Simulation summary

With HSE06 hybrid DFT, we obtain for Bi on Ge's site next to interstitial O in diamond-cubic Ge [Fd-3m] (remark: the host may rearrange around Bi_Ge–O_i(-1)) a metastable transition level above valence band (0/-1) of 0.36 eV and a metastable transition level below conduction band (0/-1) of 0.39 eV.

Calculations on the (311) surface of AuInCr4S8 [F-43m] (ending in half a plane of S over S, S and In) with r2SCAN meta-GGA yield a work function of 4.90 eV.

Calculations on As vacancy in CuAu-ordered Ga2AsP [P-4m2] (in the growth that favours it most) with r2SCAN with HSE06 band edges yield a formation energy with Fermi level in mid gap of 2.25 eV.

With r2SCAN meta-GGA, we obtain for Al8SbAs7 [F-43m] a formation energy of -0.56 eV per atom.

Calculations on a random alloy of Mg$_{0.625}$Ni$_{0.375}$O [Fm$\bar{3}$m, cubic] with r2SCAN+U yield a mean sizes of spin moments in atomic spheres (Ni) of 1.68 μB.

With r2SCAN meta-GGA, we obtain for Sc$_{2}$Cu$_{2}$O$_{5}$ [Pna2$_{1}$, orthorhombic] a magnetic moment of 0.00 μB per atom.

With r2SCAN+rVV10, we obtain for a (110) slab of CdAg$_{2}$GeTeSe$_{3}$ [Cm, monoclinic] (top layer half a plane of Cd, then Se, from the bulk band edges) an electron affinity of 5.27 eV.

Calculations on a (10$\bar{2}$) slab of Zn$_{2}$Sr$_{6}$N [P2$_{1}$/c, monoclinic] (top layer Sr, then Sr and Zn) with r2SCAN meta-GGA yield an outer atoms move out from slab middle (Sr) of -0.12 Å.

With HSE06 hybrid DFT, we obtain for tin-site antimony in SnGeO$_{4}$ [Cmmm, orthorhombic] a transition level above valence band (+1/0) of 2.95 eV and a transition level below conduction band (+1/0) of 0.02 eV.

Calculations on He migration by the interstitial mechanism in Si2N2O (orthorhombic, charge 0) with r2SCAN meta-GGA (remark: this method missed its lab check) yield a migration barrier (along [0 0 1]) of 0.23 eV.

Calculations on the (100) surface of β-PbO [Pbcm] (ending in Pb over O, from the bulk band edges) with HSE06 hybrid DFT yield an ionization energy of 5.27 eV.

Calculations on O vacancy in Li2TaNbO6 [P4mm] (site 1a at 0 0 0.71, in the growth that favours it most) with r2SCAN with HSE06 band edges (remark: further charges may be stable; The perfect crystal gains by a distortion that a defect or a carrier set off in another calculation, so it is probably unstable at 0 K, and these numbers are for the undistorted form) yield a formation energy with Fermi level in mid gap of -2.01 eV.

Calculations on an aluminum antisite on the vanadium site in V$_{3}$AlO$_{9}$ [C2/c, monoclinic] (at (0, 0.49, 0.25) on a 4e lattice site) with r2SCAN with HSE06 band edges (remark: further charges may be stable) yield an emission width at 300 K (electron capture at charge +1) of 0.77 eV.

With r2SCAN meta-GGA, we obtain for a (001) slab of Hg$_{2}$CuBSe$_{4}$ [I$\bar{4}$, tetragonal] (top layer Cu (out of CuHg), then 2 Se and, on the other side, top layer Hg (out of CuHg), then 2 Se) a mean surface energy of 0.39 J/m² and a mean tensile surface stress averaged over directions of -0.2 N/m.

Calculations on zinc-site gallium paired with hydrogen at an interstitial site in wurtzite zinc oxide [P6$_{3}$mc, hexagonal] with r2SCAN meta-GGA (remark: at or just beyond a band edge in HSE06) yield a transition level above valence band (+2/0) of 1.62 eV.

With r2SCAN+rVV10, we obtain for a (100) slab of C$_{16}$H$_{12}$CdCl$_{2}$N$_{4}$O$_{2}$ [C2/c, monoclinic] (top layer H, then H and C, from the bulk band edges) an electron affinity of 2.71 eV.

Calculations on gallium-site silicon in Ga$_{3}$Ru [P4$_{2}$/mnm, tetragonal] (on the 8j site with fractional coordinates 0.35, 0.35, 0.27) with HSE06 hybrid DFT (remark: further charges may be stable) yield a transition level above valence band (+1/0) of 0.80 eV and a transition level below conduction band (+1/0) of 0.00 eV.

Calculations on a (11$\bar{2}$1) slab of InCuLa [P$\bar{6}$2m, hexagonal] (top layer half a plane of CuIn, then 2 Cu) with r2SCAN meta-GGA yield a work function of 3.39 eV.

With DD-RSH-CAM, we obtain for hydrogen at an interstitial site in BaPdS$_{2}$O$_{8}$ [C2/m, monoclinic] a transition level above valence band (+1/0) of 3.53 eV, a transition level below conduction band (+1/0) of 3.18 eV, a transition level above valence band (0/-1) of 5.98 eV and a transition level below conduction band (0/-1) of 0.73 eV.

Calculations on oxygen-site nitrogen in PZT 20/80 [Cmm2, orthorhombic] (on the 8f position with (x, y, z) = (0.25, 0.35, 0.35)) with r2SCAN with HSE06 band edges yield a transition level above valence band (+3/+2) of 0.34 eV and a transition level below conduction band (+3/+2) of 2.87 eV.

Calculations on the (111) surface of Fe2AlGe [P4/mmm] (ending in Fe2AlGe over Fe2AlGe) with r2SCAN meta-GGA yield a work function of 4.40 eV.

With r2SCAN+rVV10 with HSE06 band edges, we obtain for a tellurium vacancy in Al$_{2}$SiTe [I$\bar{4}$2d, tetragonal] a zero phonon line (electron capture at charge +1) of 0.98 eV, a relaxation energy (electron capture at charge +1) of 0.44 eV, a mean phonon energy (electron capture at charge +1) of 13 meV, a lower bound on the Huang Rhys factor (electron capture at charge +1) of 33.6, a classical barrier to nonradiative capture (electron capture at charge +1) of 0.17 eV and an emission peak if radiative (electron capture at charge +1) of 0.54 eV.

With r2SCAN meta-GGA, we obtain for a (001) slab of Co$_{2}$LaGe$_{2}$ [I4/mmm, tetragonal] (top layer half a plane of La, then Ge) an outer atoms move out from slab middle (La) of -0.35 Å.

With r2SCAN meta-GGA, we obtain for a (001) slab of GaPdHo [Pnma, orthorhombic] (top layer Ga, then Pd) a work function of 4.17 eV.